Computed values

r2SCAN gives VPd₅ (Cmmm) (-2.4% biaxial strain in the (100) plane) a net moment of 0.22 μB per atom. HSE06 gives NbO₂ (niobium(IV) oxide) (Pa3̄) a calculated band gap of 0.00 eV. In experiments on NbO2 (I41/a), the band gap is 0.88 eV. MS0 predicts that Y₂GeC (P6₃/mmc) has a volume of 20.8 Å³ per atom. r2SCAN predicts that SrLaGa₈ (C2/m) has a shortest distance from Ga to its first shell of neighbours of 2.488 Å and a longest distance from Ga to its first shell of neighbours of 2.623 Å.